Computed values

HfZrBr₄Cl₄ [P2, No. 3] (uniaxially strained by +3% along [100]) was studied in PBE+D3(BJ), where its longest Cl bond length in the first coordination shell equals 2.638 Å and its mean transverse strain ε_trans equals -0.647 %.
Within GGA-PBE, Rb₂FCl [Pma2, No. 28] (uniaxially strained by -0.5% along [100]) is found to have a longest Cl bond length in the first coordination shell of 3.306 Å and a mean transverse strain ε_trans of 0.122 %.